[HSE06@PBE] wurtzite ZnS [P63mc], (11-20) surface, 7.7 Å film: computed min. direct gap = 3.752 eV; vs observed: bulk ZnS (2H, P63mc): band gap = 3.91 eV (2 K, gap at Gamma)